Computed values

r2SCAN+rVV10 gives the (111) face of triclinic UH₁₂C₈O₆ (P1̄, no. 2) (terminated by O (out of CO), with H, C, O, H, HCO, C (out of CO) and H beneath, from the bulk band edges) an ionization potential (IP) of 8.67 eV.
DFT (r2SCAN) predicts that interstitial O (Oᵢ) diffusion in zinc sulphide (ZnS) (zinc-blende, net charge 0) (remark: this method missed its lab check) has a migration energy barrier for 3D percolation of 1.45 eV.
DFT (r2SCAN) predicts that the (10-10) surface of ErPtSn (P-62m) (ending in Er over Pt) has a change in distance of the outermost Er atoms from the slab midplane on relaxation of -0.21 Å.
DFT (r2SCAN) predicts that the (101̄) face of monoclinic Ir₅Mn (P2/m, no. 10) (Mn-terminated, with Ir beneath) has a workfunction of 4.50 eV.
DFT (r2SCAN) predicts that the (001) surface of CoPd5 (Cmmm) (ending in 3 Pd over CoPd2) has a workfunction of 4.95 eV.
r2SCAN with HSE06 band edges gives interstitial H in triclinic B₆Ba₃O₁₆Si₂ (P1̄, no. 2) (at the allowed chemical potentials that minimize its formation energy) a formation energy (E_F = E_g/2) of 1.90 eV.
hybrid DFT (HSE06) gives the (101̄4) face of rhombohedral ordered Ga₀.₅Al₀.₅F₃ (R3̄, no. 148) (terminated by 2 F, with GaAlF₂ beneath, from the bulk band edges) an ionization potential (IP) of 13.91 eV.
hybrid DFT (HSE06) predicts that the (001) face of orthorhombic strontium selenogallate (SrGa₂Se₄) (Cccm, no. 66) (terminated by half a layer of Sr, with Se beneath, from the bulk band edges) has an E_vac − E_CBM of 1.97 eV.